Simulation summary

When the 7-atomic-layer N-terminated rock-salt TaN(111) interlayer between two C11b-type MoSi2(110) slabs (stack listed bottom to top, 3:7:3 surface unit cells, maximum strain 3.3%, twist between close-packed rows of successive crystals 19° then 19°) is calculated with RPBE (remark: the same calculation in r2SCAN missed its lab check; an idealized interface; a layer is distorted or partly rebuilt; counted to the lower form of the bare face), the work of adhesion between the lower MoSi2 and the TaN is 1.45 J m-2 and the Wad between TaN and the overlying MoSi2 is 1.24 J m-2.
When the band of the skeletal bend at Mo bonded to Cl and four O (mixed with the skeletal bend at Hf bonded to seven O; one mode per cell) at the reacting site after the step O-H* + MoO2Cl2 → O-MoO2Cl* + HCl on OH-covered monoclinic HfO2(-111) (2.3 terminal OH nm⁻², 2.3 bridging OH nm⁻²) (1.3 nm² surface cell) is calculated with DFT-PBEsol (remark: such values missed their lab check in r2SCAN+rVV10; the product may have lower forms; less sure, as it couples to atoms that were held), the ω_harm is 299 cm⁻¹.
We ran DFT-r2SCAN on the Al_{Y}–N_{O} complex in cubic Y2O3 (q = -1, 6-fold coordinated Y site, host Y–O bond lengths 2.25–2.33 Å) and found that its atoms-in-molecules (AIM) charge of one yttrium atom 3.0 Å from the defect's center is 2.15 e, its atoms-in-molecules (AIM) charge of one yttrium atom 3.6 Å from the defect's center is 2.19 e, its O Bader charge averaged over 2 atoms located 3.6 Å from the center of the defect is -1.47 e, its atoms-in-molecules (AIM) charge of one oxygen atom 3.8 Å from the defect's center is -1.47 e, its atoms-in-molecules (AIM) charge of one yttrium atom 3.8 Å from the defect's center is 2.19 e and its atoms-in-molecules (AIM) charge of one yttrium atom 3.9 Å from the defect's center is 2.20 e.
We ran r2SCAN+rVV10 on a C atom (in CH3O; bonded to 3 H and O) of the adsorbed product of the step MeOH → OMe* + H* (MeOH dissociates at a bond to H) on 0.25 ML O(hcp)/Ru(0001)-(2×2) (surface concentration Γ = 0.99 nm⁻²) (remark: the product may have lower forms) and found that its bond distance R(C–H) is 1.09 Å, its bond distance R(C–O) is 1.43 Å and its height above the topmost non-hydrogen atom of the adsorbate-free surface is 1.8 Å.
When an In atom (with a share of the trapped electrons; neighbours O at 2.11, 2.16, 2.22, 2.34 and 2.42 Å; nearest metal In at 2.90 Å; 2.87 Å from the defect) at interstitial H (charge -1; as a hydroxyl; nearest metals Zn at 2.3 Å, Zn at 2.4 Å, Zn at 2.5 Å, In at 2.9 Å and Zn at 2.9 Å) in amorphous phase of In-Ga-Zn-O with 5:1:6 cation stoichiometry is calculated with DFT-r2SCAN (remark: such values missed their lab check, which had only other elements; a learned potential made the glass; it may ionize in a larger cell; metals trap two of the electrons, and in HSE06 such forms are almost never as stable as charge +1; includes a lasting rearrangement of the glass), the ¹¹⁵In NQCC (C_Q) is 182 MHz and the EFG asymmetry parameter η is 0.75.
When nonpolar layered hexagonal AlN in which the layers are held flat and yttrium substitutes for 8.33% of the cations by filling neighboring basal layers in sequence (unstrained Al44Y4N48 supercell) is calculated with HSE06 on r2SCAN+rVV10 geometries (remark: this method missed its lab check), the calculated bandgap energy (counting any defect levels) is 3.83 eV.
We ran harmonic transition-state theory on r2SCAN+rVV10//rev-vdW-DF2 on the reaction NiH(tmeda)Cl* → Ni(tmeda)Cl* + H* on Al-terminated NiAl(100) (tmeda: tetramethylethylenediamine) (remark: the same calculation in rev-vdW-DF2 missed its lab check on barriers) and found that its log10 kf(200 °C) in s⁻¹ is 7.3, its log10 kf(300 °C) in s⁻¹ is 8.4, its log10 kf(400 °C) in s⁻¹ is 9.2 and its common logarithm of the rate constant of the back reaction in s⁻¹ per site, at 300 °C and unit coverages is 9.7.
We ran r2SCAN-D4//ωB97X-D3(BJ) on the gas-phase protolysis Ti(NH2)2CpCl + NH3 → Ti(NH2)3Cp + HCl (remark: the same calculation in ωB97M-V missed its lab check on activation energies; the saddle lies below the separated products; a lower saddle may exist) and found that its activation enthalpy at 298 K relative to the separated reactants on the singlet surface is 96.8 kJ/mol.
We ran DFT-r2SCAN on a Zn atom (bonded to 4 O; 2.38 Å from the defect) at interstitial H (charge -1; as a hydroxyl; nearest metals Zn at 2.4 Å, Zn at 2.5 Å, Zn at 2.5 Å, Zn at 2.6 Å and Ga at 2.8 Å) in amorphous Ga-Zn-O with Ga:Zn = 1:5 (remark: not checked against measurements; a learned potential made the glass; metals trap two of the electrons, and in HSE06 such forms are almost never as stable as charge +1; includes a lasting rearrangement of the glass; without the cell's charged background, about 0.2 eV higher per unit of positive charge; with the core hole its sign may differ) and found that its Zn 1s binding energy shift without final-state effects, relative to the Zn average in the defect-free film is 0.02 eV and its Zn 1s binding energy shift without final-state effects, relative to the same atom in the absence of the defect is 0.20 eV.
We ran harmonic transition-state theory on r2SCAN+rVV10//rev-vdW-DF2 on Si3H8* dissociation to SiH3SiH2SiH2* and H* on the Ni/Si-terminated NiSi(111) surface at a preadsorbed CH2CHCH2 coverage of 1.7 nm⁻² (supercell area of 1.16 nm²) (remark: the same calculation in rev-vdW-DF2 missed its lab check on clean surfaces' barriers; the saddle has no imaginary mode on a rigid slab; any barrier to entering the layer is left out; the saddle is mainly another motion than the bond's breaking) and found that its log10(reaction probability per collision from the gas) at 300 °C, site blocking by the layer ignored is -0.3.
When helium trapped by the nickel vacancy in Ni2Si (space group Pnma) (lowest-energy Ni site, He coordinated by 5 Si and 8 Ni) is calculated with PBEsol on rescaled r2SCAN geometries (remark: not checked against measurements; includes the vacancy's move to another kind of site), the interstitial He–vacancy binding energy without zero-point correction (positive = attractive) is 2.93 eV and the vacancy trap binding energy for the helium interstitial (attraction positive, r2SCAN ZPVE included) is 2.95 eV.
We ran harmonic transition-state theory on optB88-vdW//rev-vdW-DF2 on H2* dissociation to 2 H* on (CH3)3CN/Mo(321) at a coverage of 3.0 (CH3)3CN/nm² (supercell area of 1.67 nm²) (remark: the same calculation in rev-vdW-DF2 missed its lab check on clean surfaces' barriers; the layer has a lower arrangement that the search missed; the layer rearranges into a higher form than its reference, and a lower one may exist; the search may have missed a lower arrangement of the layer) and found that its common logarithm of the rate constant of the back reaction in s⁻¹ per site, at 300 °C and unit coverages is 0.1 and its log10(reaction probability per collision from the gas) at 300 °C, site blocking by the layer ignored is -0.7.
When the band of the umbrella of CH3 bonded to N (mixed with the antisymmetric deformation of CH3 bonded to Si; 2 modes per cell) at the reacting site after the step SiMe3(NMe2) → SiMe3* + NMe2* on bare β-Ga2O3(010) (1.4 nm² cell) is calculated with DFT-PBEsol (remark: not checked against measurements; the product may have lower forms; rough, from few k-points), the per-cell infrared absorption intensity summed over x and y in the surface plane is 6.1 km/mol.
When the second TS in the oxidation of the Si-Si linkage of the Si(OH)3-SiH(SiH3)2 Si cluster by anionic HO2⁻ in aqueous solution (3 further explicit waters, etchant at 1 mol/L, multistep oxidation; at this point: Si-O forms, Si-Si breaks, O-O breaks and H transfer) is calculated with B3LYP-D4/C-PCM, the length of the Si–Si bond to the leaving group is 2.526 Å and the imaginary frequency (absolute value) is 414 cm⁻¹.
When a wurtzite GaN(0001) film sandwiched between V-terminated VN(111) electrodes under short-circuit conditions (8 cation planes thick, rock-salt VN strained to fit the film, single domain, planes counted from the interface that the polarization points away from) is calculated with r2SCAN+rVV10 (remark: not checked against measurements; an interface reacted), the average Bader charge of the cations in cation plane 7 is 1.47 e and the average Bader charge of the cations in cation plane 8 is 0.82 e.
When C at an interstitial site near the interface between (0001)-oriented 4H-SiC and its Al2O3 overlayer (0.5 Å into the amorphous Al2O3 from interface 2, the C face, (000-1), of 4H-SiC against Al2O3, bonded to 1 C + 3 Si at charge +2, bonded to 2 Al + 1 C + 1 Si at charge -4) is calculated with DFT-HSE06 (remark: one site in one model; a metastable level; includes a wider rearrangement of the stack; its depth differs with its charge; this method missed its lab check; includes rebonding), the vertical (+2 → +1) level relative to the valence band maximum of 4H-SiC is 2.97 eV, the reorganization energy in the final charge state, q = +2 → +1 is 1.84 eV and the ΔQ = (Σ mi ΔR_i²)^½ between charge states +2 and +1 is 2.6 amu^½ Å.
When the gas-phase reaction Hf(MeCp)2(CH3)2 + SiH(NH2)3 → HfH(MeCp)2(CH3) + Si(CH3)(NH2)3 (second reactant: a molecular model of a hydride on nitride; surface modeled: silicon nitride) is calculated with PBE0-D3(BJ)//ωB97X-D3(BJ) (remark: not checked against measurements), the reaction enthalpy ΔHr (298 K) is -23.1 kJ/mol.
When O-doped AlAs (F-43m, 6.25% of As sites substituted, 1.4×10²¹ cm⁻³) (ordered neutral dopants, r2SCAN lattice parameters of the pristine host, site symmetry 3m, spin-orbit coupling neglected) is calculated with HSE06 on r2SCAN geometries (remark: not checked against measurements), the doping-induced shift of the lowest level of the split conduction band edge (minority spin) is -0.681 eV, the spectral weight, lowest split CBM level (minority spin) is 10 %, the ΔE on doping, 2nd-lowest split CBM level (minority spin) is 0.041 eV, the spectral weight of the next-to-lowest minority-spin level formed by the splitting of the bottom of the conduction band is 64 %, the minority-spin shift of the third-lowest conduction-band-edge sublevel upon doping is 0.405 eV and the percentage spectral weight of the third-lowest split CBM level, minority-spin channel is 21 %.
When the wet-etch step in which aqueous F⁻ breaks the Hf-O bond of the HfO2 cluster model Hf(OH)3-OHf(OH)3 (6 additional explicit water molecules, 1 M etchant, pathway in which the metal first binds the incoming group) is calculated with r2SCAN-D4/SMD//B3LYP-D4 (remark: this method missed its lab check; includes the metal's uptake of water; the metal may hold too few waters; forms with a further bridge, which can be much lower, were left out), the G_rel of the reactant complex (RC) at 25 °C, with the infinitely separated reactants set to zero is -115.9 kJ/mol, the ΔG_TS1 relative to the sum of the isolated reactants (Hf–F bond making, T = 25 °C) is -86.7 kJ/mol, the free energy at 25 °C of the intermediate with the bond unbroken and a new non-aqua ligand on the metal centre, relative to the isolated reactants is -140.5 kJ/mol, the G(TS2) − G(separated reactants) for the Hf–O bond-breaking step at 25 °C is -97.5 kJ/mol and the Gibbs energy ΔG of the post-reactive complex relative to the reactants at infinite separation (25 °C) is -132.3 kJ/mol.
We ran r2SCAN with semicore states on an O atom (bonded to 3 Ga at 1.85 to 1.95 Å) in amorphous Ga-Zn-O with Ga:Zn = 2:1 (sample 7, generated by quenching, no defect introduced) (remark: such values missed their lab check; a learned potential made the glass) and found that its oxygen-17 quadrupolar coupling C_Q is 5.37 MHz.
We ran r2SCAN on HSE06 geometries on Ag_{Sn} in cassiterite (SnO2) (charge 0, spin 1/2, about C2h symmetry, nucleus: Sn with 6 O at 2.02 to 2.07 Å, 3.21 Å from the atom with the most spin, mean of 2 alike) (remark: the isotropic part lacks core polarization) and found that its isotropic ¹¹⁹Sn hyperfine coupling constant A_iso is 161 MHz and its A_dip(¹¹⁹Sn) (A∥ = A_iso + 2A_dip) is -3.70 MHz.
When a C atom (in C4H13HfN2O; bonded to 3 H and N; one of 4 alike) of the adsorbed product of the step O-Hf(NMe2)3* + H2O → O-Hf(NMe2)2(OH)* + HNMe2 (earlier: Hf(NMe2)4 binds at O-H and loses NMe2 as HNMe2) on hexagonal La2O3(0001) hydroxylated to 10.0 OH groups/nm² (surface concentration Γ = 0.83 nm⁻²) is calculated with HSE06 ΔSCF on r2SCAN+rVV10 geometries (remark: not checked against measurements; one of several forms of this termination; the surface is metastable, as it has a lower form; the product may have lower forms; a little less sure, as it converged slowly), the C 1s CLS referenced to C bonded to 3 H and N in free Hf(NMe2)4, average of 8 like atoms is -1.95 eV.
We ran DD-PBE0 on HSE06 geometries on Br on O's site in bixbyite In2O3 (space group Ia-3) (charge +2, spin 1/2, about C1 symmetry, nucleus: In with 6 O at 2.11 to 2.27 Å, 2.27 Å from the atom with the most spin) (remark: the isotropic part lacks core polarization) and found that its ¹¹⁵In isotropic hyperfine constant is -65.7 MHz and its b(¹¹⁵In) (A∥ = a + 2b) is -2.13 MHz.
When Sb migration by the vacancy mechanism in W2C (space group P-31m) (on W's site, paired with a vacancy of W) is calculated with DFT-r2SCAN (remark: not checked against measurements; the host rearranges differently round the pair and the lone vacancy), the binding energy of the solute–vacancy pair (positive values mean binding) is 1.96 eV.
When rutile TiO2 with 1 Lu for Ti and 1 F for O in 16 formula units (lowest arrangement found, stress-free, space group Cm) is calculated with r2SCAN+rVV10 (remark: not checked against measurements; the rutile cell can't hold a distortion that may lower it), the effective coordination number (ECoN) of Lu is 6, the largest Lu displacement magnitude u_max from ideal positions is 0.09 Å, the largest O displacement magnitude u_max from ideal positions is 0.22 Å and the largest F displacement magnitude u_max from ideal positions is 0.14 Å.
When an O atom (bonded to 1 In and 3 Zn; 3.95 Å from the defect) at an O vacancy (charge 0; the missing O was bonded to 2 In and 2 Zn; nearest metals Zn at 1.7 Å, In at 1.9 Å, In at 2.3 Å, Zn at 2.3 Å and Zn at 2.9 Å) in amorphous In-Zn oxide (In:Zn = 1:5) is calculated with DFT-r2SCAN (remark: not checked against measurements; a learned potential made the glass; it may ionize in a larger cell; with the core hole its sign may differ), the O 1s binding energy shift without final-state effects, relative to the O average in the defect-free film is 0.14 eV and the O 1s binding energy shift without final-state effects, relative to the same atom in the absence of the defect is 0.06 eV.
We ran rev-vdW-DF2 on CHNHC adsorbed on the Co/Si-terminated CoSi2(110) surface and found that its shortest interfacial C–Co bond, adsorbate C to surface Co is 1.84 Å, its shortest interfacial C–Si bond, adsorbate C to surface Si is 1.88 Å, its max. C-N bond length (adsorbate) is 1.46 Å, its nitrogen–hydrogen bond length in the adsorbate is 1.03 Å and its carbon–hydrogen bond length in the adsorbate is 1.10 Å.
We ran r2SCAN with a full core hole on an O atom (neighbours Zn at 1.97 Å (which has 4 O), Zn at 1.97 Å (4 O), In at 2.20 Å (6 O), In at 2.37 Å (6 O)) in amorphous phase of In-Ga-Zn-O with 1:3:6 cation stoichiometry (sample 6, generated by quenching, no defect introduced, smeared by 1 eV, energy axis anchored to the peak position measured for ZnO) (remark: such values missed their lab check; a learned potential made the glass) and found that its oxygen K-edge XAS onset (0.25 Mb cross-section threshold) is 531.94 eV, its intensity-weighted mean energy of the O K-edge absorption (528–548 eV) is 538.11 eV, its oxygen K-edge absorption peak energy (1st of 2 peaks) is 533.5 eV and its hν at the 2nd of 2 O K-edge absorption maxima is 537.5 eV.
We ran DFT-r2SCAN on Pb_{Ti} in rhombohedral BaTiO3 and found that its Q_Bader(Pb), q = 0 is 2.20 e and its Q_Bader(Pb), q = -2 is 1.41 e.
When an O atom (neighbours Zn at 2.05 Å (which has 5 O), In at 2.13 Å (6 O), In at 2.15 Å (6 O), In at 2.17 Å (6 O)) in amorphous In-Zn oxide (In:Zn = 2:1) (defect-free, quenched sample 3, 1 eV broadening, energy scale calibrated to ZnO's measured peak) is calculated with r2SCAN with half a core hole (remark: such values missed their lab check; a learned potential made the glass), the oxygen K-edge XAS onset (0.25 Mb cross-section threshold) is 531.49 eV, the intensity-weighted mean energy of the O K-edge absorption (528–548 eV) is 538.55 eV, the oxygen K-edge absorption peak energy (1st of 3 peaks) is 533.2 eV, the hν at the 2nd of 3 O K-edge absorption maxima is 535.6 eV and the oxygen K-edge NEXAFS peak position (3rd peak out of 3) is 540.0 eV.
We ran r2SCAN-D4//ωB97X-D3(BJ) on the gas-phase proton-transfer reaction NbF5 + CH3SH → Nb(CH3S)F4 + HF (remark: the same calculation in ωB97M-V missed its lab check on activation energies; the saddle lies below the separated products) and found that its activation enthalpy at 298 K relative to the separated reactants on the singlet surface is 18.4 kJ/mol.
We ran DFT-r2SCAN on an O atom (bonded to 1 Ga and 3 Zn; to 1 Ga and 2 Zn without the defect; 2.42 Å from the defect) at interstitial H (charge -1; as H on metal; nearest metals Ga at 1.6 Å, In at 1.9 Å, Zn at 2.7 Å, Zn at 3.0 Å and Ga at 3.2 Å) in amorphous phase of In-Ga-Zn-O with 2:1:3 cation stoichiometry (remark: such values missed their lab check; a learned potential made the glass; usually not the lowest form at this charge) and found that its oxygen-17 quadrupolar coupling C_Q is 1.63 MHz and its EFG asymmetry parameter η is 0.87.